Relaxed structures from a DFT study of these cases:
- Mg on Ga's site with added H near the interface of SiO2 on the polar faces of GaN
- Mg on Ga's site near the interface of SiO2 on the polar faces of GaN

They can include metastable forms and reference structures, such as a clean host or a free molecule. Learned potentials proposed many of the starting structures, and made any amorphous part.

A periodic cell (Ga78H7MgN75O73Si33), relaxed in r2SCAN:
267
Lattice="11.4786 0 0 -0.4415 11.4701 0 0.483 -0.349 25.1699" pbc="T T T"
N 2.291 8.853 0.424
N 8.449 7.206 0.501
N 4.585 11.114 0.593
N 9.372 4.183 0.688
N 6.24 4.882 0.736
N 3.211 5.735 0.705
N 0.104 6.482 0.702
N 5.401 8.012 0.676
N 1.876 0.463 0.837
N 0.996 3.469 0.836
N 10.697 9.565 0.817
N 7.712 10.355 0.834
N 10.304 1.189 0.898
N 7.19 1.924 0.884
N 4.098 2.722 0.95
Ga 1.866 7.067 1.247
Ga 10.242 7.738 1.246
Ga 4.061 9.349 1.208
Ga 3.707 0.883 1.339
Ga 8.007 5.434 1.253
Ga 7.188 8.55 1.318
Ga 1.016 10.092 1.31
Ga 6.748 0.113 1.377
Ga 8.967 2.433 1.429
Ga 2.75 3.994 1.417
Ga 11.111 4.742 1.352
Ga 4.987 6.204 1.36
Ga 0.553 1.704 1.494
Ga 5.869 3.181 1.506
Ga 9.443 10.89 1.488
N 8.054 5.495 3.24
N 1.879 7.052 3.229
N 10.236 7.778 3.235
N 4.077 9.319 3.207
N 6.74 0.118 3.334
N 3.664 0.89 3.32
N 11.136 4.725 3.311
N 4.973 6.253 3.305
N 7.176 8.535 3.27
N 1.005 10.073 3.271
N 0.57 1.678 3.414
N 8.94 2.437 3.381
N 5.856 3.18 3.419
N 2.751 3.971 3.35
N 9.403 10.846 3.41
Ga 6.314 4.983 3.945
Ga 3.187 5.769 3.908
Ga 0.104 6.526 3.895
Ga 8.493 7.26 3.93
Ga 5.399 8.056 3.912
Ga 2.333 8.82 3.918
Ga 10.728 9.541 3.942
Ga 1.899 0.377 3.96
Ga 10.275 1.169 4.02
Ga 7.18 1.894 4.002
Ga 4.071 2.678 3.989
Ga 0.986 3.474 3.988
Ga 9.366 4.239 3.956
Ga 7.621 10.314 3.967
Ga 4.531 11.081 3.952
N 1.883 0.382 5.915
N 7.167 1.904 5.94
N 4.067 2.694 5.943
N 0.986 3.461 5.923
N 9.364 4.24 5.909
N 6.306 4.977 5.892
N 3.183 5.754 5.856
N 0.113 6.524 5.87
N 8.491 7.269 5.891
N 5.404 8.039 5.889
N 2.331 8.832 5.875
N 10.731 9.556 5.896
N 7.619 10.318 5.919
N 4.533 11.091 5.911
N 10.275 1.16 5.966
Ga 4.946 6.227 6.425
Ga 8.93 2.447 6.536
Ga 5.853 3.2 6.546
Ga 2.738 3.989 6.545
Ga 11.14 4.735 6.525
Ga 1.889 7.052 6.491
Ga 10.253 7.791 6.536
Ga 9.397 10.816 6.546
Ga 6.739 0.117 6.571
Ga 3.641 0.891 6.554
Ga 0.583 1.671 6.562
Ga 8.046 5.503 6.582
Ga 7.176 8.544 6.583
Ga 4.089 9.316 6.586
Ga 0.999 10.082 6.572
H 5.861 6.826 8.275
N 5.071 6.188 8.44
N 1.94 7.07 8.424
N 6.748 0.119 8.531
N 3.621 0.933 8.507
N 0.603 1.689 8.521
N 8.917 2.454 8.465
N 5.848 3.186 8.498
N 2.741 4.053 8.491
N 11.147 4.724 8.47
N 10.265 7.794 8.491
N 7.212 8.537 8.524
N 4.043 9.389 8.516
N 9.422 10.821 8.495
N 8.029 5.499 8.556
N 0.98 10.108 8.551
Ga 10.265 1.177 9.017
Ga 0.164 6.532 8.999
Ga 7.169 1.914 9.137
Ga 4.045 2.738 9.068
Ga 9.382 4.219 9.128
Ga 2.323 8.84 9.148
Ga 4.508 11.143 9.132
Ga 1.893 0.406 9.223
Ga 0.985 3.477 9.183
Ga 3.199 5.814 9.18
Ga 8.504 7.293 9.205
Ga 10.727 9.549 9.206
Ga 7.667 10.314 9.164
Ga 6.308 4.885 9.274
Mg 5.409 8.214 9.405
N 10.229 1.192 10.896
N 0.23 6.534 10.865
N 3.987 2.779 10.953
N 7.125 1.957 11.088
N 9.361 4.214 11.067
N 3.259 5.799 11.086
N 2.364 8.819 11.101
N 7.731 10.363 11.123
N 4.519 11.164 11.128
N 0.91 3.447 11.207
N 8.501 7.28 11.191
N 1.918 0.419 11.285
N 6.218 4.958 11.266
N 10.78 9.496 11.252
N 5.456 8.098 11.457
Ga 11.11 4.855 11.605
Ga 4.098 9.373 11.624
Ga 6.791 0.156 11.707
Ga 3.736 1.063 11.737
Ga 0.429 1.587 11.702
Ga 8.92 2.425 11.669
Ga 5.721 3.118 11.748
Ga 10.345 7.605 11.669
Ga 9.524 10.915 11.685
Ga 2.728 4.028 11.789
Ga 8.025 5.459 11.777
Ga 1.9 7.02 11.781
Ga 1.08 10.047 11.919
Ga 4.926 6.291 12.021
Ga 7.269 8.629 11.96
O 10.64 6.049 13.059
O 10.953 0.336 13.192
O 4.886 2.058 13.215
H 2.74 4.018 13.315
H 1.71 6.903 13.29
O 8.954 2.026 13.439
O 6.658 -0.173 13.451
O 8.191 5.313 13.567
O 7.506 8.972 13.739
O 1.494 9.78 13.661
O 4.802 6.27 13.847
Si 9.613 5.593 14.25
Si 9.834 0.96 14.264
Si 7.103 10.383 14.435
Si 4.968 2.444 14.818
O 8.5 11.18 14.797
O 6.084 3.64 14.876
O 3.211 8.09 14.875
Si 2.409 9.497 14.943
O 10.146 4.27 14.985
O 3.56 10.654 14.964
Si 3.937 6.667 15.149
O 3.521 2.952 15.326
O 9.633 6.847 15.275
O 2.787 5.523 15.387
O 10.605 1.704 15.473
O 0.989 3.521 15.705
O 6.116 10.261 15.732
O 5.43 1.217 15.751
Si 10.902 3.226 15.953
Si 2.498 4.038 15.958
O 7.38 5.856 16.034
Si 4.747 11.095 15.986
Si 6.791 4.327 16.166
O 1.556 9.541 16.303
Si 8.531 6.958 16.44
O 4.789 6.808 16.563
O 7.915 3.309 16.715
O 8.197 8.534 16.667
O 10.517 9.875 16.856
O 5.63 4.456 17.297
O 10.36 3.361 17.491
O 2.649 4.082 17.544
Si 0.51 9.586 17.508
Si 9.038 9.659 17.494
O 4.233 10.815 17.493
O 8.132 10.986 17.689
Si 5.28 5.943 17.867
O 9.129 6.475 17.866
Si 8.828 3.213 18.061
O 0.529 8.163 18.303
O 0.932 10.79 18.528
O 6.614 6.439 18.693
O 8.578 1.829 18.84
Si 2.761 4.862 18.936
O 4.076 5.817 18.933
Si 4.885 -0.172 19.025
Si 8.022 0.322 19
O 9.389 9.198 19.014
O 6.431 0.274 19.146
O 8.365 4.373 19.105
Si 8.148 5.982 19.064
O 1.469 5.801 19.2
O 4.003 1.168 19.282
Si 1.002 7.299 19.594
O 2.911 3.666 19.991
O 4.035 10.051 20.005
Si 1.207 -0.136 20.055
O 2.279 8.049 20.239
O 1.651 1.405 20.273
Si 3.131 2.102 20.293
O 8.159 11.081 20.346
Si 9.444 10.108 20.363
O 8.61 6.639 20.457
O 10.706 11.109 20.475
O 11.246 7.132 20.653
Si 2.879 9.38 20.939
O 1.691 10.472 21.056
Si 9.786 7.37 21.3
O 9.504 8.957 21.482
O 3.959 2.184 21.674
O 5.356 0.028 22.32
O 3.249 8.936 22.466
Si 4.835 1.461 22.801
O 9.67 6.751 22.821
O 5.733 8.95 23.392
O 4.917 4.461 23.495
O 11.06 4.577 23.525
O 2.322 5.034 23.548
O 1.123 7.637 23.489
O 6.046 2.226 23.572
O 9.772 2.217 23.605
O 8.36 4.406 23.619
O 6.974 6.554 23.643
O 1.117 1.186 23.718
O 7.786 -0.253 23.791
O 4.274 6.901 23.786
O 8.317 8.63 23.817
Si 2.283 8.697 23.768
O 9.91 10.645 23.816
Ga 5.599 10.688 23.77
O 3.699 1.01 23.941
Ga 0.755 5.89 23.91
Si 8.528 7.046 23.931
O 1.623 10.191 23.863
Si 9.787 3.757 24.032
Ga 6.601 3.996 23.955
Ga 10.852 0.886 24.093
Si 3.772 5.374 24.076
Si 5.733 7.55 24.074
Si 2.304 0.269 24.246
Si 8.443 10.164 24.233
H 7.647 1.54 25.028
H 1.484 3.063 24.982
H 11.124 9.339 24.971
H 4.662 2.395 25.105

A periodic cell (Ga78H7MgN75O73Si33), relaxed in r2SCAN:
267
Lattice="11.4786 0 0 -0.4415 11.4701 0 0.483 -0.349 25.1699" pbc="T T T"
N 2.286 8.862 0.426
N 8.444 7.215 0.507
N 4.58 11.126 0.594
N 9.365 4.196 0.692
N 6.235 4.895 0.738
N 3.208 5.747 0.706
N 0.099 6.493 0.705
N 5.397 8.024 0.678
N 1.868 0.476 0.835
N 0.993 3.482 0.84
N 10.69 9.575 0.816
N 7.708 10.365 0.834
N 10.299 1.201 0.898
N 7.183 1.941 0.887
N 4.095 2.741 0.954
Ga 1.862 7.072 1.25
Ga 4.057 9.36 1.207
Ga 3.7 0.901 1.328
Ga 8 5.445 1.265
Ga 10.237 7.747 1.25
Ga 7.183 8.561 1.321
Ga 1.008 10.105 1.303
Ga 6.748 0.128 1.37
Ga 8.962 2.445 1.43
Ga 2.745 4.011 1.428
Ga 11.106 4.752 1.355
Ga 4.982 6.215 1.365
Ga 0.547 1.718 1.494
Ga 5.865 3.2 1.518
Ga 9.438 10.902 1.489
N 1.878 7.052 3.231
N 10.233 7.787 3.24
N 4.072 9.331 3.211
N 6.742 0.135 3.328
N 3.655 0.911 3.309
N 11.129 4.734 3.313
N 8.043 5.507 3.252
N 4.97 6.267 3.305
N 7.172 8.547 3.274
N 0.996 10.087 3.263
N 0.564 1.69 3.414
N 8.937 2.45 3.382
N 5.852 3.202 3.431
N 2.747 3.991 3.359
N 9.398 10.857 3.412
Ga 3.199 5.782 3.94
Ga 0.102 6.532 3.897
Ga 8.488 7.272 3.937
Ga 5.398 8.057 3.918
Ga 2.315 8.824 3.892
Ga 10.721 9.552 3.941
Ga 4.529 11.11 3.921
Ga 1.894 0.39 3.953
Ga 10.27 1.18 4.021
Ga 7.176 1.912 4.003
Ga 4.065 2.696 3.992
Ga 0.982 3.486 3.992
Ga 9.358 4.251 3.961
Ga 6.299 5.008 3.978
Ga 7.616 10.325 3.969
N 1.88 0.388 5.911
N 7.163 1.92 5.94
N 4.061 2.711 5.944
N 0.982 3.467 5.925
N 9.357 4.25 5.913
N 6.291 5.009 5.922
N 3.211 5.77 5.882
N 0.112 6.527 5.872
N 8.486 7.284 5.899
N 5.394 8.065 5.898
N 2.3 8.831 5.852
N 10.726 9.565 5.897
N 7.615 10.327 5.923
N 4.53 11.133 5.88
N 10.27 1.167 5.968
Ga 4.051 9.357 6.429
Ga 3.633 0.915 6.544
Ga 8.926 2.457 6.537
Ga 5.846 3.221 6.549
Ga 11.133 4.736 6.528
Ga 1.894 7.039 6.494
Ga 10.255 7.795 6.53
Ga 9.392 10.823 6.549
Ga 6.742 0.133 6.563
Ga 0.578 1.678 6.562
Ga 2.734 4.007 6.557
Ga 8.037 5.515 6.591
Ga 4.964 6.272 6.594
Ga 7.167 8.551 6.595
Ga 0.992 10.09 6.566
N 1.942 7.038 8.427
H 4.994 9.05 8.392
N 4.061 9.458 8.425
N 6.763 0.124 8.527
N 3.62 0.93 8.5
N 0.594 1.661 8.521
N 8.919 2.452 8.467
N 5.842 3.179 8.499
N 2.69 4.001 8.5
N 11.135 4.714 8.474
N 4.961 6.161 8.518
N 10.283 7.796 8.486
N 7.212 8.562 8.537
N 1.036 10.083 8.548
N 9.435 10.81 8.501
N 8.025 5.507 8.561
Ga 10.261 1.168 9.021
Ga 0.169 6.515 8.999
Ga 7.173 1.927 9.137
Ga 4.033 2.743 9.068
Ga 9.367 4.221 9.131
Ga 2.337 8.77 9.147
Ga 4.535 11.219 9.146
Ga 1.898 0.398 9.226
Ga 0.961 3.451 9.187
Ga 6.253 4.922 9.222
Ga 3.221 5.749 9.189
Ga 8.535 7.296 9.185
Ga 10.753 9.544 9.204
Ga 7.674 10.312 9.184
Mg 5.688 7.698 9.535
N 10.23 1.181 10.9
N 0.23 6.522 10.866
N 3.985 2.763 10.956
N 7.126 1.948 11.09
N 9.356 4.207 11.071
N 3.234 5.765 11.127
N 2.401 8.801 11.078
N 7.742 10.354 11.141
N 4.534 11.151 11.115
N 0.895 3.427 11.214
N 8.502 7.275 11.183
N 10.799 9.486 11.247
N 1.927 0.407 11.286
N 6.21 4.958 11.264
N 5.48 8.052 11.509
Ga 11.105 4.844 11.607
Ga 4.145 9.341 11.565
Ga 6.805 0.151 11.718
Ga 0.43 1.572 11.709
Ga 8.923 2.417 11.671
Ga 5.721 3.117 11.732
Ga 10.35 7.594 11.669
Ga 9.539 10.903 11.69
Ga 3.745 1.052 11.752
Ga 2.711 3.998 11.806
Ga 8.016 5.449 11.771
Ga 1.9 7.003 11.788
Ga 1.107 10.03 11.905
Ga 7.29 8.623 11.991
Ga 4.902 6.241 12.075
O 10.636 6.046 13.06
O 10.949 0.325 13.2
O 4.885 2.042 13.216
H 2.708 3.935 13.333
H 1.68 6.965 13.297
O 8.945 2.014 13.439
O 6.201 11.263 13.454
O 8.186 5.316 13.564
O 1.509 9.766 13.647
O 7.52 8.959 13.767
O 4.798 6.242 13.894
Si 9.608 5.588 14.25
Si 9.826 0.953 14.268
Si 7.098 10.371 14.45
Si 4.965 2.434 14.819
O 8.488 11.18 14.806
O 6.081 3.629 14.878
O 3.205 8.079 14.895
Si 2.406 9.488 14.942
O 10.145 4.263 14.98
O 3.555 10.647 14.971
Si 3.921 6.656 15.182
O 3.52 2.944 15.334
O 9.626 6.837 15.281
O 2.767 5.515 15.408
O 10.596 1.698 15.476
O 0.984 3.506 15.715
O 6.109 10.25 15.744
O 5.429 1.207 15.753
Si 10.895 3.22 15.955
Si 2.493 4.024 15.969
O 7.368 5.851 16.036
Si 4.74 11.088 15.994
Si 6.783 4.321 16.169
O 1.536 9.542 16.291
Si 8.521 6.949 16.444
O 4.77 6.801 16.595
O 7.91 3.306 16.72
O 8.186 8.525 16.671
O 10.503 9.871 16.86
O 5.623 4.446 17.302
O 10.353 3.357 17.492
Si 0.5 9.586 17.505
Si 9.025 9.651 17.498
O 4.222 10.814 17.5
O 2.65 4.062 17.556
O 8.118 10.977 17.694
Si 5.273 5.927 17.888
O 9.119 6.465 17.869
Si 8.822 3.206 18.065
O 0.525 8.165 18.305
O 0.924 10.791 18.523
O 6.608 6.423 18.709
O 8.574 1.82 18.841
Si 2.749 4.851 18.945
Si 4.874 -0.17 19.03
Si 8.011 0.316 19.003
O 4.073 5.792 18.956
O 9.375 9.188 19.018
O 6.42 0.276 19.15
O 8.363 4.363 19.113
Si 8.146 5.972 19.073
O 1.46 5.798 19.189
O 3.992 1.169 19.289
Si 0.998 7.296 19.593
O 2.879 3.66 20.006
O 4.025 10.053 20.011
Si 1.195 -0.145 20.053
O 2.281 8.037 20.237
O 1.642 1.393 20.285
Si 3.117 2.097 20.302
O 8.145 11.072 20.349
Si 9.433 10.102 20.363
O 8.612 6.63 20.464
O 10.692 11.106 20.466
O 11.245 7.13 20.655
Si 2.87 9.373 20.939
O 1.67 10.451 21.051
Si 9.785 7.367 21.304
O 9.5 8.954 21.485
O 3.952 2.188 21.679
O 5.349 0.037 22.324
O 3.243 8.937 22.467
Si 4.831 1.471 22.807
O 9.67 6.755 22.828
O 5.731 8.957 23.391
O 4.911 4.467 23.497
O 11.057 4.583 23.53
O 2.317 5.047 23.549
O 1.114 7.649 23.493
O 6.044 2.236 23.574
O 9.765 2.228 23.61
O 8.356 4.417 23.62
O 6.971 6.563 23.646
O 1.111 1.196 23.713
O 7.782 -0.245 23.794
O 4.273 6.909 23.788
O 8.316 8.638 23.82
Si 2.278 8.706 23.77
Ga 5.596 10.695 23.771
O 9.906 10.656 23.814
O 3.696 1.022 23.948
Ga 0.749 5.9 23.914
Si 8.525 7.052 23.936
O 1.623 10.202 23.863
Si 9.782 3.769 24.037
Ga 6.597 4.008 23.959
Ga 10.847 0.897 24.094
Si 3.768 5.383 24.078
Si 5.73 7.559 24.076
Si 2.298 0.281 24.245
Si 8.44 10.172 24.233
H 7.637 1.565 25.03
H 1.484 3.079 24.986
H 11.114 9.345 24.969
H 4.662 2.425 25.109

A periodic cell (Ga78H7MgN75O73Si33), relaxed in r2SCAN:
267
Lattice="11.4786 0 0 -0.4415 11.4701 0 0.483 -0.349 25.1699" pbc="T T T"
N 2.299 8.858 0.43
N 8.453 7.214 0.509
N 4.588 11.12 0.598
N 9.378 4.191 0.687
N 6.244 4.893 0.74
N 3.221 5.743 0.71
N 0.111 6.488 0.703
N 5.407 8.021 0.683
N 1.88 0.471 0.837
N 1.003 3.478 0.836
N 10.704 9.572 0.811
N 7.718 10.36 0.838
N 10.31 1.199 0.894
N 7.194 1.937 0.882
N 4.105 2.733 0.951
Ga 10.25 7.745 1.244
Ga 4.069 9.354 1.219
Ga 3.71 0.894 1.335
Ga 8.012 5.439 1.258
Ga 1.873 7.07 1.251
Ga 7.19 8.556 1.329
Ga 1.021 10.1 1.307
Ga 6.755 0.126 1.37
Ga 8.973 2.441 1.428
Ga 2.756 4.003 1.423
Ga 11.117 4.748 1.354
Ga 4.994 6.215 1.373
Ga 0.558 1.714 1.492
Ga 5.874 3.193 1.512
Ga 9.453 10.899 1.481
N 8.057 5.5 3.242
N 1.888 7.053 3.23
N 10.248 7.785 3.231
N 4.088 9.323 3.226
N 6.747 0.134 3.326
N 3.667 0.904 3.315
N 11.14 4.731 3.311
N 4.982 6.268 3.319
N 7.179 8.543 3.286
N 1.01 10.082 3.266
N 0.576 1.687 3.411
N 8.946 2.446 3.38
N 5.861 3.195 3.424
N 2.757 3.983 3.354
N 9.415 10.856 3.402
Ga 3.201 5.775 3.928
Ga 0.113 6.53 3.896
Ga 8.508 7.262 3.92
Ga 2.33 8.822 3.909
Ga 10.733 9.549 3.939
Ga 4.539 11.101 3.937
Ga 1.905 0.386 3.956
Ga 10.283 1.179 4.018
Ga 7.186 1.909 4.003
Ga 4.076 2.691 3.994
Ga 0.993 3.482 3.991
Ga 9.371 4.246 3.959
Ga 6.317 4.997 3.964
Ga 5.407 8.057 3.952
Ga 7.632 10.332 3.951
N 1.888 0.387 5.911
N 7.173 1.916 5.939
N 4.072 2.709 5.945
N 0.989 3.465 5.923
N 9.367 4.247 5.911
N 6.316 4.986 5.904
N 3.203 5.758 5.867
N 0.125 6.523 5.869
N 8.52 7.266 5.876
N 2.315 8.831 5.863
N 10.731 9.561 5.893
N 7.638 10.347 5.898
N 4.541 11.125 5.893
N 10.282 1.171 5.963
N 5.417 8.056 5.967
Ga 8.936 2.456 6.538
Ga 11.142 4.735 6.529
Ga 4.96 6.201 6.539
Ga 1.902 7.04 6.499
Ga 10.275 7.789 6.538
Ga 7.255 8.569 6.538
Ga 4.047 9.373 6.524
Ga 9.41 10.831 6.547
Ga 6.753 0.131 6.563
Ga 3.641 0.914 6.551
Ga 0.588 1.678 6.563
Ga 5.858 3.21 6.559
Ga 2.737 3.998 6.56
Ga 8.05 5.511 6.591
Ga 0.995 10.089 6.568
N 1.935 7.043 8.429
N 6.764 0.128 8.523
N 3.628 0.935 8.502
N 0.599 1.671 8.52
N 8.92 2.454 8.468
N 5.851 3.205 8.509
N 2.698 4.008 8.504
N 11.135 4.713 8.475
N 4.955 6.154 8.485
N 10.28 7.787 8.493
N 7.304 8.586 8.487
N 4.008 9.427 8.482
N 0.982 10.102 8.545
N 9.434 10.828 8.497
N 8.028 5.51 8.561
Mg 5.414 8.062 8.577
Ga 10.268 1.177 9.019
Ga 0.17 6.515 9
Ga 7.167 1.932 9.132
Ga 4.044 2.743 9.065
Ga 9.367 4.222 9.129
Ga 2.309 8.81 9.118
Ga 4.528 11.156 9.104
Ga 1.901 0.398 9.214
Ga 0.968 3.456 9.184
Ga 6.251 4.976 9.235
Ga 3.224 5.765 9.185
Ga 8.513 7.293 9.194
Ga 10.73 9.544 9.2
Ga 7.68 10.328 9.17
H 5.724 7.727 10.604
N 10.238 1.181 10.9
N 0.238 6.508 10.869
N 3.99 2.752 10.955
N 7.134 1.937 11.087
N 9.357 4.203 11.072
N 3.242 5.756 11.126
N 2.381 8.784 11.074
N 7.752 10.349 11.136
N 4.548 11.141 11.1
N 0.901 3.423 11.214
N 8.516 7.267 11.192
N 1.933 0.397 11.284
N 6.214 4.945 11.278
N 10.798 9.48 11.251
Ga 4.124 9.339 11.438
Ga 11.107 4.835 11.61
N 5.516 8.016 11.561
Ga 6.809 0.142 11.711
Ga 3.75 1.036 11.735
Ga 0.441 1.569 11.704
Ga 8.927 2.412 11.669
Ga 5.729 3.098 11.728
Ga 10.366 7.587 11.667
Ga 9.551 10.907 11.688
Ga 2.713 3.983 11.801
Ga 8.021 5.442 11.778
Ga 1.902 6.991 11.788
Ga 1.105 10.024 11.912
Ga 7.372 8.632 12.005
Ga 4.89 6.158 12.102
O 10.643 6.037 13.065
O 10.95 0.319 13.203
O 4.893 2.035 13.215
H 2.728 3.944 13.329
H 1.696 6.944 13.299
O 8.947 2.01 13.439
O 6.206 11.257 13.448
O 8.189 5.315 13.571
O 1.492 9.756 13.656
O 7.507 8.952 13.783
O 4.803 6.26 13.91
Si 9.828 0.949 14.269
Si 9.613 5.584 14.255
Si 7.094 10.374 14.456
Si 4.966 2.431 14.816
O 8.488 11.176 14.808
O 6.079 3.63 14.88
O 3.199 8.079 14.908
Si 2.399 9.489 14.946
O 10.145 4.259 14.987
O 3.549 10.647 14.972
Si 3.916 6.659 15.198
O 3.52 2.941 15.33
O 9.628 6.834 15.286
O 2.769 5.511 15.413
O 10.598 1.693 15.477
O 0.986 3.502 15.721
O 6.103 10.252 15.746
O 5.428 1.206 15.754
Si 10.896 3.213 15.959
Si 2.494 4.018 15.973
O 7.366 5.849 16.04
Si 4.733 11.088 15.995
Si 6.782 4.319 16.173
O 1.535 9.545 16.299
Si 8.522 6.945 16.448
O 4.766 6.801 16.608
O 7.909 3.303 16.723
O 8.185 8.521 16.674
O 10.502 9.867 16.864
O 5.622 4.444 17.305
O 10.353 3.349 17.497
Si 0.498 9.585 17.511
Si 9.024 9.647 17.502
O 4.216 10.813 17.5
O 2.656 4.056 17.559
O 8.115 10.972 17.696
Si 5.273 5.922 17.898
O 9.119 6.461 17.873
Si 8.821 3.201 18.068
O 0.525 8.164 18.31
O 0.919 10.791 18.529
O 6.609 6.418 18.716
O 8.572 1.815 18.843
Si 2.748 4.844 18.949
Si 4.871 -0.172 19.031
Si 8.008 0.312 19.006
O 4.074 5.783 18.966
O 9.375 9.185 19.021
O 6.417 0.272 19.149
O 8.364 4.358 19.117
Si 8.147 5.967 19.078
O 1.46 5.794 19.186
O 3.989 1.167 19.29
Si 1 7.292 19.594
O 2.871 3.654 20.012
O 4.023 10.05 20.011
Si 1.193 -0.151 20.061
O 2.286 8.029 20.238
O 1.643 1.385 20.298
Si 3.117 2.093 20.308
Si 9.431 10.098 20.367
O 8.142 11.067 20.351
O 8.616 6.624 20.468
O 10.689 11.103 20.473
O 11.249 7.126 20.659
Si 2.872 9.366 20.94
O 1.667 10.439 21.054
Si 9.789 7.362 21.308
O 9.501 8.949 21.487
O 3.96 2.185 21.68
O 5.361 0.033 22.324
O 3.253 8.931 22.466
Si 4.841 1.467 22.806
O 9.676 6.753 22.832
O 5.738 8.954 23.395
O 4.922 4.468 23.496
O 11.067 4.581 23.524
O 1.129 7.643 23.495
O 6.053 2.235 23.572
O 9.777 2.225 23.602
O 8.365 4.413 23.621
O 2.329 5.04 23.554
O 1.123 1.188 23.712
O 6.978 6.56 23.651
O 7.787 -0.249 23.8
O 4.279 6.908 23.793
O 8.322 8.636 23.821
Si 2.292 8.7 23.773
Ga 5.601 10.691 23.774
O 9.912 10.653 23.815
O 3.707 1.016 23.947
Ga 0.761 5.894 23.913
Si 8.532 7.051 23.939
O 1.637 10.196 23.864
Si 9.793 3.765 24.032
Ga 6.606 4.006 23.96
Ga 10.858 0.894 24.09
Si 3.779 5.38 24.082
Si 5.738 7.556 24.081
Si 2.31 0.275 24.247
Si 8.446 10.169 24.237
H 7.649 1.558 25.026
H 1.494 3.075 24.982
H 11.133 9.343 24.964
H 4.67 2.411 25.107
